Computed values

the reaction CCHCHCHCH(C)O* → CHCHCHC* + CCHO* on Ru(10-11)
functional: r2SCAN+rVV10//rev-vdW-DF2
remark: the same calculation in rev-vdW-DF2 missed its lab check
activation barrier from the adsorbed reactant: 0.43 eV

F-transfer step from adsorbed SiHF to the Mo(110) surface, SiHF* → SiH* + F*
functional: optB88-vdW//rev-vdW-DF2
remark: the same calculation in rev-vdW-DF2 missed its lab check
activation barrier from the adsorbed reactant: 0.87 eV

surface reaction CF3CO_ads → CF3_ads + CO_ads on Rh(111) with an O precoverage of 6.0 × 10¹⁴ atoms/cm², surface cell area 1.01 nm²
functional: r2SCAN+rVV10//rev-vdW-DF2
remark: the same calculation in rev-vdW-DF2 missed its lab check on clean surfaces' barriers; the layer rearranges into a higher form than its reference, and a lower one may exist; the slab's lower magnetic state isn't used
activation barrier from the adsorbed reactant: 1.76 eV
reverse activation barrier from the separately adsorbed products: 2.74 eV
energy of the transition state less that on the clean surface, both relative to the gas: 0.70 eV